According to r2SCAN+rVV10, a short-circuited NiAl/BaTiO3/NiAl (001) heterostructure with Ni-terminated NiAl and with BaTiO3 in the tetragonal P4mm phase (16 cation planes thick, ending in TiO2 below and BaO above, CsCl-type NiAl strained to fit the film, abrupt single-domain model, polarized toward the top interface, reached by spontaneous reversal from the opposite polarity) (remark: not checked against measurements; a band edge is near the Fermi level in r2SCAN+rVV10, so carriers may spill into the film) has an out-of-plane electric field in the film (negative if it opposes the polarization) of -0.3 MV/cm.